{"formula": "gas-phase ion-pair formation e⁻ + AsH(NMe2) → As(NMe2)⁺ + H⁻ + e⁻", "xc": "CCSD(T)//ωB97X-D3(BJ)", "remark": "not checked against measurements", "thermochemical threshold at 0 K [eV]": 8.98}
{"formula": "aqueous-phase [Zr(CH3O3S)(OH)3(H2O)2]", "case": "octahedral, singlet, ligand bound by 1 sulfuryl O; ligand, in any protonation state: methanesulfonate", "xc": "B3LYP-D4/C-PCM with 12 explicit outer waters", "mean bond length from Zr to the ligand's sulfuryl O [Å]": 2.231, "average zirconium–hydroxide bond distance [angstrom]": 1.999, "average Zr–O distance to the coordinated water molecules [angstrom]": 2.309, "H-bond count with outer waters (solute as donor)": 5, "number of H-bonds accepted from outer-shell waters": 5}
{"formula": "Si–N bond cleavage by F⁻ in the silicon nitride cluster model Si(NH2)F2-NHSiH3 in aqueous solution", "case": "microsolvated by 3 extra waters, 1 mol/L etchant, associative route, not the most favorable path found", "xc": "LC-ωPBE-D3(BJ)/SMD//B3LYP-D4", "remark": "this method missed its lab check; ωB97M-V's Si-N barriers are far below those from measured etch rates", "Δ‡G at 25 °C (greatest increase from the reactants or any preceding local minimum) [kJ mol⁻¹]": 62.7}
{"formula": "near-interface V_O, monoclinic ZrO2(001) on amorphous SiO2", "case": "1.5 Å into the monoclinic ZrO2 from interface 1, at a site bonded to 3 Zr, Fermi level at the VBM of monoclinic ZrO2, against O2 molecules", "xc": "HSE06", "remark": "one site in one model; includes a wider rearrangement of the stack; not checked against measurements", "formation energy of the defect with charge q = +2 [eV]": -0.90}
{"formula": "a free-standing (001) film of 6 cation layers cut from polar orthorhombic (Pca21) HfO2", "case": "polar axis c, 1×2 cell, with 2 × (OH⁻ added on the positive face and H⁺ added on the negative face), doped with 1 Al for Hf and 1 F for O per 52 Å² cell, dopants in the outermost cation layer at the polarization's negative face", "xc": "PBEsol on r2SCAN+rVV10 geometries", "remark": "the same calculation in r2SCAN+rVV10 missed its lab check", "ΔE_seg vs. mid-slab site (< 0 if segregation is favored) [eV per Al]": -1.564}
{"formula": "wurtzite-structure AlN alloyed with La at 8.33% cation-site occupancy, La atoms filling entire columns along c", "case": "unstrained single-domain Al44La4N48 supercell", "xc": "HSE06", "remark": "the same calculation in r2SCAN+rVV10 missed its lab check", "d33 [pm/V]": 3.7, "d31 [pm/V]": -1.8, "d15 [pm/V]": -4.9, "effective piezoelectric coefficient d33,f of a clamped film along c [pm/V]": 2.74}
{"formula": "pristine m-HfO2(-111)", "case": "ordered monolayer of the phosphonic acid C6H6F9O3P (R-PO(OH)2 → RPO3H* + H*, R = 1H,1H,2H,2H-perfluorohexyl, H* on a surface anion), coverage 2.29 molecules nm⁻², 1 per surface cell", "xc": "BEEF-vdW on rev-vdW-DF2 geometries", "remark": "this kind of calculation missed its lab check; such changes were mostly too negative; protons moved, so the layer isn't quite the equation's product", "change in work function after coating, taken as the vacuum-level step with band bending neglected [eV]": 0.11}
{"formula": "amorphous In-Ga-Zn-O (In:Ga:Zn = 1:1:4)", "case": "Ga atom (bonded to 4 O; 3.41 Å from the defect) at an O vacancy holding one H (charge -1; as H on metal; the missing O was bonded to 4 Zn; nearest metals Zn at 1.9 Å, Zn at 2.1 Å, Zn at 2.1 Å, Zn at 2.8 Å and Zn at 3.0 Å)", "xc": "r2SCAN", "remark": "such values missed their lab check; a learned potential made the glass; it may ionize in a larger cell; metals trap two of the electrons, and in HSE06 such forms are almost never as stable as charge +1", "C_Q (e²qQ/h) of ⁷¹Ga [MHz]": -14.5, "asymmetry ηQ of the quadrupole coupling tensor": 0.88}
{"formula": "amorphous In-Ga mixed oxide with a molar In-to-Ga ratio of 1:5", "case": "O atom (bonded to 3 Ga; 2.64 Å from the defect) at an O vacancy holding one H (charge +1; as H on metal; the missing O was bonded to 3 Ga; nearest metals Ga at 1.9 Å, Ga at 2.1 Å, Ga at 2.3 Å, In at 3.0 Å and Ga at 3.4 Å)", "xc": "r2SCAN", "remark": "not checked against measurements; a learned potential made the glass; without the cell's charged background, about 0.2 eV higher per unit of positive charge; with the core hole its sign may differ", "ΔEB(O 1s, initial state) with respect to the pristine-film O average [eV]": 0.25, "O 1s BE shift (initial state only, same atom, defective minus pristine) [eV]": 0.21}
{"formula": "Ca-Si co-doped wurtzite Al0.67Sc0.33N with 4.17% Ca and 4.17% Si on the cation sites", "case": "fully relaxed, single Al28Sc16Si2Ca2N48 SQS", "xc": "PBEsol", "remark": "not checked against measurements", "unit-cell dimension a [angstrom]": 3.283, "c [angstrom]": 5.016}
{"formula": "4H-SiC", "sg": "P63mc", "case": "Bi on Si's site, on the 2b site with 4 C neighbours at a mean 1.89 Å", "xc": "r2SCAN", "bismuth Bader net charge at a total defect charge of +1 [e]": 1.38}
{"formula": "Ne + Hg system (two neutral atoms in free space)", "case": "lowest-lying state found, measured from the free-atom dissociation limit", "xc": "scalar-relativistic r2SCAN", "remark": "not checked against measurements", "E_int at R = 0.25 Å [eV]": 7691.1, "E_int at R = 0.3 Å [eV]": 4935.6, "E_int at R = 0.35 Å [eV]": 3324.5, "E_int at R = 0.4 Å [eV]": 2330.5, "E_int at R = 0.45 Å [eV]": 1676.2, "E_int at R = 0.5 Å [eV]": 1225.4}
{"formula": "Σ9 (111)/(-1-15)[1-10] asymmetric tilt grain boundary in L12 Al3Sc", "xc": "LAK + Landauer transport", "remark": "the same calculation in r2SCAN missed its lab check on pure metals' clean boundaries", "ASR (area-specific resistance) [fΩ m²]": 2.05, "mean reflection coefficient for electrons arriving from the (111) grain [%]": 52.1, "mean reflection coefficient for electrons arriving from the (-1-15) grain [%]": 54.8, "Landauer conductance per unit area [×10¹⁵ S/m²]": 0.2605}
{"formula": "Zn-Si co-doped wurtzite AlN with 16.7% Zn and 16.7% Si on the cation sites", "case": "(0001) film, equibiaxial strain +3%, one SQS realization (Al32Zn8Si8N48), single polarization domain", "xc": "r2SCAN+rVV10", "remark": "not checked against measurements", "elastic stiffness constant C11 [GPa]": 329, "elastic stiffness constant C12 [GPa]": 93, "elastic stiffness constant C13 [GPa]": 101, "elastic stiffness constant C33 [GPa]": 311, "elastic stiffness constant C44 [GPa]": 117}
{"formula": "O vacancy near the amorphous Al2O3/amorphous SiO2 interface", "case": "4.4 Å from interface 1 in a-Al2O3, coordinated by 3 Al", "xc": "HSE06", "remark": "one site in one model; the glass itself may hold the carrier; this method missed its lab check; includes rebonding", "total mass-weighted displacement, 0/-2 [amu^½ Å]": 15.8}
{"formula": "gaseous [Zr(NH2)4]2", "xc": "PBE0-D3(BJ)", "dipole moment [D]": 2.00, "HOMO level [eV]": -6.39, "calculated E_LUMO − E_HOMO [eV]": 5.77, "zero-point energy (ZPE) [kJ mol⁻¹]": 529.0, "standard molar entropy at 298 K [J/(mol K)]": 594, "strongest IR band position (harmonic) [cm⁻¹]": 662}
{"formula": "CH3CH(CH3)OH on CO/Rh(111) at a precoverage of 9.9 CO/nm²", "case": "surface cell area 1.01 nm²", "xc": "rev-vdW-DF2", "shortest O–Rh bond length between adsorbate and surface [angstrom]": 2.26, "maximum C-C bond length within the adsorbate [angstrom]": 1.52, "C–O bond distance in the adsorbate [angstrom]": 1.49}
{"formula": "a-InGaZnO4 obtained at a quenching rate of 270 K ps⁻¹", "case": "nearest metal to an H on metal at an O vacancy holding two H (charge 0)", "xc": "r2SCAN", "remark": "such values missed their lab check; a learned potential made the glass; some sites include a lasting rearrangement of the glass", "highest gallium-71 quadrupolar coupling magnitude C_Q across 8 sites where the atom is gallium [MHz]": 40.6, "1σ variability of the ⁷¹Ga QCC magnitude (C_Q) among 8 Ga sites [MHz]": 11.6}
{"formula": "amorphous In-Ga-Zn-O (In:Ga:Zn = 5:1:6)", "case": "In atom (with a share of the trapped electrons; neighbours O at 2.07, 2.13, 2.18 and 2.28 Å; nearest metal Ga at 2.70 Å; 1.83 Å from the defect) at an O vacancy (charge 0; the missing O was bonded to 2 In, 1 Ga and 1 Zn; nearest metals Ga at 1.6 Å, In at 1.8 Å, Zn at 2.3 Å, In at 2.7 Å and In at 3.5 Å)", "xc": "r2SCAN ΔSCF", "remark": "not checked against measurements; a learned potential made the glass", "In 3d chemical shift in binding energy, referenced to the average of all In sites in the defect-free film [eV]": -0.32}
{"formula": "amorphous In-Ga-Zn-O (In:Ga:Zn = 3:1:1)", "case": "O atom (bonded to 3 In and 1 Ga; 2.90 Å from the defect) at interstitial H (charge -1; as a hydroxyl; nearest metals Ga at 2.3 Å, In at 2.5 Å, In at 2.5 Å, In at 2.8 Å and Ga at 2.9 Å)", "xc": "r2SCAN", "remark": "not checked against measurements; a learned potential made the glass; it may ionize in a larger cell; metals trap two of the electrons, and in HSE06 such forms are almost never as stable as charge +1; includes a lasting rearrangement of the glass; without the cell's charged background, about 0.2 eV higher per unit of positive charge; with the core hole its sign may differ", "ΔEB(O 1s, initial state) with respect to the pristine-film O average [eV]": -0.29, "O 1s BE shift (initial state only, same atom, defective minus pristine) [eV]": -0.47}
{"formula": "clean 2×1 Si(001) with all top-layer sites occupied by germanium", "case": "reaction SiH4(g) → SiH3* + H* (dissociative adsorption) at the two atoms of one dimer (bare Ge and bare Ge), 2.36 nm² surface cell", "xc": "HSE06-D3(BJ)//r2SCAN+rVV10", "remark": "not checked against measurements", "binding energy before reaction (negative if bound) [eV]": -0.43, "reaction energy ΔE, separated reactants → product [eV]": -1.67}
{"formula": "La2Al2I", "sg": "P63/mmc", "case": "r2SCAN structure", "xc": "HSE06 + Boltzmann transport with a constant relaxation time", "remark": "the same calculation in r2SCAN missed its lab check on Hall coefficients for a constant mean free path; without dispersion, so weakly bound layers or chains may lie too far apart; the mean Hall coefficient's sign depends on the scattering that is assumed; so anisotropic that a polycrystal's value can lie far from the mean", "295 K ordinary Hall coeff. (low field, B along a, − for electrons, + for holes) [×10⁻¹⁰ m³/C]": 1.20, "ordinary weak-field Hall coefficient at 295 K with the field along the c axis (negative for electron-like carriers) [×10⁻¹⁰ m³/C]": -2.86, "direction-averaged initial slope dρ_H/dB of the ordinary Hall resistivity at 295 K (negative if electron-like) [×10⁻¹⁰ m³/C]": -0.150}
{"formula": "LaAuSb2", "sg": "P4/nmm", "case": "r²SCAN geometry", "xc": "LAK + Boltzmann transport with a constant relaxation time", "remark": "the same calculation in r2SCAN missed its lab check on Hall coefficients for a constant mean free path; without dispersion, so weakly bound layers or chains may lie too far apart; the mean Hall coefficient's sign depends on the scattering that is assumed; so anisotropic that a polycrystal's value can lie far from the mean", "295 K ordinary Hall coeff. (low field, B along a, − for electrons, + for holes) [×10⁻¹⁰ m³/C]": -11.9, "ordinary weak-field Hall coefficient at 295 K with the field along the c axis (negative for electron-like carriers) [×10⁻¹⁰ m³/C]": 0.938, "direction-averaged initial slope dρ_H/dB of the ordinary Hall resistivity at 295 K (negative if electron-like) [×10⁻¹⁰ m³/C]": -7.64}
{"formula": "gas-phase reaction Sc(NiPr2)3 → Sc(NiPr2)2 + NiPr2", "xc": "a collision-limit estimate on ωB97M(2)//PBE0-D3(BJ)", "remark": "not checked against measurements", "upper bound on log10(k∞/s⁻¹) at 200 °C": -20.5, "upper bound on log10(k∞/s⁻¹) at 300 °C": -13.1, "upper bound on log10(k∞/s⁻¹) at 400 °C": -8.0}